- Ti3HBr5 [Cm]: the study of doping limits (r2SCAN+rVV10, against HSE06's band edges) p-type dopability limit above the valence band edge -0.32 eV, n-type doping limit below the conduction band minimum 0.60 eV
- LiGeSeS [P21/c, monoclinic]: hybrid DFT (HSE06) calculated smallest direct band-gap energy Eg,dir 2.73 eV, calculated Eg (with SOC) 2.57 eV
- SrEr3Ir7Si7 [P4/nmm]: DFT (r2SCAN) (remark: 4f moments left out) net magnetic moment μ 0.00 Bohr magnetons per atom
- Zr2WRe3 [R-3], (20-25) surface: DFT (r2SCAN) E_surf 3.11 J/m2
- HgSn(BO3)2 [R-3, rhombohedral]: G₀W₀@r2SCAN calculated G₀W₀ gap 4.24 eV
- IrTa7Nb7ReO40 [P1, triclinic], (001)-oriented surface: DFT (r2SCAN) E_surf 0.68 J/m2
- Ti2IrAg2 [I4/mmm, tetragonal]: DFT (r2SCAN) K0 140 GPa
- AgCu3TiS4 [P-43m, cubic]: hybrid DFT (HSE06) net magnetic moment μ 0.00 Bohr magnetons per atom
- Cs9SbTe3 [Pm-3m]: r2SCAN+rVV10 shear modulus 4 GPa, E 12 GPa
- CoNi4Zn2Ga2Ge2 [Immm]: DFT (r2SCAN) atomic volume 12.6 A^3/atom
- BaOs4Al4 [P4/nmm]: DFT (r2SCAN) K0 65 GPa
- CaBi2O5 [Pbca, orthorhombic], V_Bi[0] center: DFT (r2SCAN) vacancy-induced change in total magnetic moment 1 Bohr magnetons
- ScGaS3 [Pnma]: hybrid DFT (HSE06) calculated smallest direct band-gap energy Eg,dir 3.13 eV, calculated Eg (with SOC) 3.02 eV
- Zn2TeO5 [Cmcm, orthorhombic]: hybrid DFT (HSE06) net magnetic moment μ 0.00 Bohr magnetons per atom
- Zr3N2 [R-3c], (10-14) surface: DFT (r2SCAN) E_surf 2.25 J/m2
- TaNi5PoSe [Cmcm, orthorhombic]: r2SCAN+rVV10 crystal density 9.83 g cm⁻³, cohesive energy Ec 5.01 eV/atom, D(EF) 0.453 per eV per atom